Computed values

[r²SCAN+rVV10] Mg and Ti co-doped wurtzite AlN (16.7% and 16.7% of cation sites, respectively), (0001) film, -2% epitaxial strain, one Al32Mg8Ti8N48 SQS supercell (remark: this method missed its lab check): kt2 (electromechanical coupling) = 5.5 %
[r²SCAN+rVV10] wurtzite ZnO doped with 4.17% Mg on the cation sites, relaxed lattice parameters and positions (zero stress), one Zn46Mg2O48 SQS, no configurational averaging (remark: not checked against measurements): kt2 (electromechanical coupling) = 9.0 %
[DFT-PBEsol] Ga and Y co-doped wurtzite AlN (8.33% and 8.33% of cation sites, respectively), relaxed lattice parameters and positions (zero stress), one Al40Ga4Y4N48 SQS, no configurational averaging (remark: the same calculation in r2SCAN+rVV10 missed its lab check): kt2 (electromechanical coupling) = 8.2 %
[DFT (LDA)] wurtzite ZnO with Cd on 4.17% of the cation sites, stress-free, one quasi-random Zn46Cd2O48 cell (remark: not checked against measurements): kt2 (electromechanical coupling) = 7.7 %
[r²SCAN+rVV10] wurtzite GaN with Sc on 33.3% of the cation sites, (0001) film at -2% biaxial strain, one quasi-random Ga32Sc16N48 cell (remark: not checked against measurements): kt2 (electromechanical coupling) = 3.8 %
[DFT (r2SCAN)] wurtzite AlN doped with 16.7% Gd on the cation sites, (0001) film, -3% epitaxial strain, one Al40Gd8N48 SQS supercell (remark: the same calculation in r2SCAN+rVV10 missed its lab check): kt2 (electromechanical coupling) = 2.6 %
[r²SCAN+rVV10] phosphorus-substituted AlN in the wurtzite structure at an anion-site concentration of 2.08%, Al48PN47 supercell, zero stress (remark: this method missed its lab check): kt2 (electromechanical coupling) = 6.7 %
[r²SCAN+rVV10] Mg-doped wurtzite ZnO with Mg on 50% of cation sites, confined to alternate (0001) planes, Zn24Mg24O48 supercell, zero stress (remark: not checked against measurements): kt2 (electromechanical coupling) = 17.0 %
[r²SCAN+rVV10] w-Al0.75Sc0.25N with 6.25% Si and 2.08% compensating vacancies on the cation sublattice, (0001) film, +3% epitaxial strain, one Al32Sc12Si3N48 SQS supercell (remark: this method missed its lab check; functionals disagree widely): kt2 (electromechanical coupling) = 35.2 %
[DFT (LDA)] Ca and Zr co-doped wurtzite AlN (16.7% and 16.7% of cation sites, respectively), (0001) film, +2% epitaxial strain, one Al32Ca8Zr8N48 SQS supercell (remark: the same calculation in r2SCAN+rVV10 missed its lab check): kt2 (electromechanical coupling) = 24.0 %
[hybrid DFT (HSE06)] wurtzite AlN with Mg on 37.5% of the cation sites and Mo on 12.5% of the cation sites, stress-free, one quasi-random Al24Mg18Mo6N48 cell (remark: the same calculation in r2SCAN+rVV10 missed its lab check; an electronic state is unsure): kt2 (electromechanical coupling) = 20.6 %
[hybrid DFT (HSE06)] wurtzite Al0.67Sc0.33N with Mg on 6.25% of the cation sites and compensating vacancies on 2.08% of the N sites, stress-free, one quasi-random Al29Sc16Mg3N47 cell (remark: the same calculation in r2SCAN+rVV10 missed its lab check): kt2 (electromechanical coupling) = 25.2 %